## ordered In0.75Al0.25N (P3m1, no. 156)
GFN1-xTB (tight binding) results
mean atomic volume: 16.1 Å³ per atom